Computed values

We ran DFT-r2SCAN on tetragonal Mo₂B [I4/mcm, #140] and found that its plasma frequency is 5.78 eV, its rms Fermi velocity is 4.88 ×10⁵ m/s, its resistivity times mean free path is 7.87 ×10⁻¹⁶ Ω m², its lowest plasma frequency is 5.54 eV, its highest plasma frequency is 6.22 eV and its resistivity times mean free path along best axis is 6.57 ×10⁻¹⁶ Ω m².
We ran DFT-r2SCAN on Hf₂V₃Ni [R3̄m, #166] and found that its plasma frequency is 3.24 eV, its rms Fermi velocity is 2.60 ×10⁵ m/s, its resistivity times mean free path is 13.2 ×10⁻¹⁶ Ω m², its lowest plasma frequency is 2.71 eV, its highest plasma frequency is 3.47 eV and its resistivity times mean free path along best axis is 11.7 ×10⁻¹⁶ Ω m².